Computed values

Al2KCsTe4 (space group C2, no. 5) was studied in PET-OMAD-S (machine-learned potential), where its energy of formation equals -0.8 eV per atom. Within DFT-HSE06, Hg19Cs5 (space group I4/m, no. 87) (remark: doubtful: it includes the strain energy of another functional's geometry) is found to have an energy of formation of -0.2 eV per atom. Sn3Ge2Si7 (space group Cm, no. 8) was studied in PET-MAD-S 1.6 (machine-learned potential), where its energy of formation equals 0.1 eV per atom. YMoN3 (space group Pmc21) was studied in DFT-r2SCAN, where its energy of formation equals -1.1 eV per atom. Ta2Sc4B3C (space group P1, no. 1) was studied in DFT-HSE06, where its energy of formation equals -0.4 eV per atom. Within DFT-HSE06, NiNbZr7 (space group Fmm2, no. 42) is found to have an energy of formation of 0.1 eV per atom. LiRbGeF6 (space group P312, no. 149) was studied in PBEsol+D3 (remark: doubtful: it includes the strain energy of another functional's geometry), where its energy of formation equals -2.8 eV per atom. SnAuAs (space group P3m1, no. 156) was studied in SevenNet-0 (machine-learned potential), where its energy of formation equals -0.1 eV per atom. Al3Ni5 (space group Pbam, no. 55) was studied in DFT-r2SCAN, where its energy of formation equals -0.6 eV per atom. SnSe (space group P2_1/m, no. 11) was studied in DFT-HSE06 (remark: doubtful: it includes the strain energy of another functional's geometry), where its energy of formation equals -0.4 eV per atom. Measurements on SnSe (Pnma) find a formation enthalpy of -94.1 kJ/mol, or -0.488 eV/atom (298 K). Within PET-OMat-S (machine-learned potential), Ca2MgNi2 (space group Immm) is found to have an energy of formation of -0.2 eV per atom. Pd12Hf2TiSc (space group I4/mmm, no. 139) was studied in DFT-PBEsol, where its energy of formation equals -0.9 eV per atom. SnZrSe4 (space group P2_1/m, no. 11) was studied in optB86b-vdW (remark: doubtful: it includes the strain energy of another functional's geometry), where its energy of formation equals -0.8 eV per atom. ordered InP0.2As0.8 (space group Imm2, no. 44) was studied in MS0 (remark: doubtful: it includes the strain energy of another functional's geometry), where its energy of formation equals -0.3 eV per atom. Within DFT-r2SCAN, In2Ti6O (space group Fm-3m, no. 225) is found to have an energy of formation of -0.8 eV per atom. Zr4CoRu3Si4 (space group P-1) was studied in DFT-HSE06 (remark: doubtful: it includes the strain energy of another functional's geometry), where its energy of formation equals -0.9 eV per atom. AgScGe (space group P-6m2, no. 187) was studied in DFT-r2SCAN, where its energy of formation equals -0.5 eV per atom. In5Sr (space group P6/mmm, no. 191) was studied in TM (remark: doubtful: it includes the strain energy of another functional's geometry), where its energy of formation equals -0.2 eV per atom. Within DFT (LDA), Rh6Ca2B (space group Fm-3m, no. 225) (remark: doubtful: it includes the strain energy of another functional's geometry) is found to have an energy of formation of -0.3 eV per atom. Within DFT-HSE06, ordered Sn0.8Ge0.2Te (space group R-3m, no. 166) (remark: doubtful: it includes the strain energy of another functional's geometry) is found to have an energy of formation of -0.2 eV per atom. InSO3H (space group P-1, no. 2) was studied in DFT-r2SCAN, where its energy of formation equals -1.1 eV per atom. Sc6TaO12 (space group R-3) was studied in SevenNet-l3i5 (machine-learned potential), where its energy of formation equals -3.3 eV per atom. Within MACE-MPA-0 (machine-learned potential), Hf5Ru4Zn (space group P4/mmm) is found to have an energy of formation of -0.7 eV per atom. Within DFT-PBEsol, VTaHfC2 (space group R3m, no. 160) is found to have an energy of formation of -0.6 eV per atom.